Simulation summary

[DFT-r2SCAN] Fe5Ni4 (I4/mmm): largest atom-resolved magnetic moment = 2.95 Bohr magnetons, net magnetization = 1.94 T, abs((N_↑ − N_↓)/(N_↑ + N_↓)) at EF = 58 %, energy of the lowest non-ferromagnetic order relative to the ferromagnetic state = 34 meV per magnetic atom
[DFT-r2SCAN] SrPt3Zn2 (P6/mmm): formation energy from the elements = -0.8 eV atom⁻¹
[HSEsol] Mg11Cd4SnTe16 (I-42m): calculated bandgap = 1.5 eV
[DFT-r2SCAN] Ti3BiTe (P21/m): elongation of the Wulff shape = 1.15, equilibrium crystal shape (ECS) flatness = 1.719, largest {hkl} Wulff area fraction = 45 %, weighted surface energy of the Wulff shape = 0.63 J/m^2, 5 nm particle formation energy = -0.333 eV atom⁻¹, sphericity of the Wulff shape = 0.82
[DFT-PBEsol] CaAg8Zn4 (I4/mmm), point defect V_Ca^0: change in total supercell magnetisation on introducing a vacancy = 0.00 Bohr magnetons
[DFT-r2SCAN] Ba3NiO5 (I4/mcm): formation energy from the elements = -2.2 eV atom⁻¹
[DFT-r2SCAN] Sc6Rh2Sn (Immm), (100) surface: O adsorption energy (r2SCAN) = -3.52 eV, ΔE_ads(CO) at the r²SCAN level = -2.73 eV, atomic oxygen adsorption energy minus CO adsorption energy from the r²SCAN meta-GGA = -0.796 eV
[r2SCAN, with faces that a learned potential relaxed and DFT didn't] GeSiO4 (I-4): E_f (5 nm NP, from slabs relaxed by MLIP, not DFT) = -2.138 eV atom⁻¹